Computed values

Q: What does RPBE//r2SCAN+rVV10 give for the reaction SiMe3(NMe2) → SiMe3* + NMe2* (dissociative adsorption) on bare α-quartz SiO2(0001), closed by siloxane bridges (1.44 nm² simulation cell) (remark: not checked against measurements; may be largely strain)?
A: The reaction energy from separated reactants to product is 4.34 eV.

Q: What does optB88-vdW//rev-vdW-DF2 give for Ru(0001): SiHOC(CF<sub>3</sub>)(CHC(CF<sub>3</sub>)(O))* -> SiOC(CF<sub>3</sub>)(CHC(CF<sub>3</sub>)(O))* + H* (remark: not checked against measurements)?
A: The energy of reaction with all species adsorbed separately is -0.25 eV.